| Compound | Space group | Case | Theory | Remark | Semilocal electron affinity [eV] | Semilocal ionisation energy [eV] |
|---|---|---|---|---|---|---|
| PbIBr2 | C2/m | (100) surface | r²SCAN+rVV10 | about 0.4 eV less on a face of like energy | 4.62 | 6.43 |
| Cd2Si2As3P | C2 | (11-1) surface | r²SCAN+rVV10 | - | 3.89 | 5.26 |
| cubic hafnium tungstate | - | (210) surface | r²SCAN+rVV10 | a learned potential puts a cut that couldn't be used 0.23 J/m² lower | 4.34 | 8.74 |
| In3AlAs4 | P-43m | (110) surface | r²SCAN+rVV10 | - | 4.34 | 5.26 |
| Cu2InGaTe4 | I-4 | (110) surface | r²SCAN+rVV10 | - | 4.15 | 4.79 |
| Ba3Si2B6O16 | P-1 | (011) surface | r²SCAN+rVV10 | - | 0.72 | 6.96 |
| BiAsSe3 | R3m | (0001) surface | r²SCAN+rVV10 | - | 5.08 | 5.49 |
| silver(I) phosphate (Ag3PO4) | P-43n | (100) surface | r²SCAN+rVV10 | about 0.4 eV more on a face of like energy; a learned potential puts a cut that couldn't be used 0.06 J/m² lower; the crystal distorts in a learned potential | 5.35 | 5.90 |
| K2HoF5 | Pnma | (101) surface | r²SCAN+rVV10 | 4f levels left out | -0.31 | 7.59 |
| Sr3As4 | Fdd2 | (010) surface | r²SCAN+rVV10 | about 0.4 eV more on a face of like energy | 2.79 | 3.62 |
| Bi3AsTe6 | R3m | (0001) surface | r²SCAN+rVV10 | - | 4.61 | 5.08 |
| CdZn4S5 | P3m1 | (11-20) surface | r²SCAN+rVV10 | - | 3.92 | 5.93 |
| Pb3Ti2O7 | I4/mmm | (001) surface | r²SCAN+rVV10 | the crystal distorts in a learned potential | 2.98 | 4.76 |
| Cs2CO3 | P21/c | (100) surface | r²SCAN+rVV10 | - | -0.01 | 4.04 |
| MgSnAsP | I212121 | (110) surface | r²SCAN+rVV10 | about 0.3 eV less on a face of like energy | 4.09 | 5.48 |
| Ca3MoO6 | R-3 | (11-20) surface | r²SCAN | from the mean of two faces 0.7 eV apart | 2.46 | 5.44 |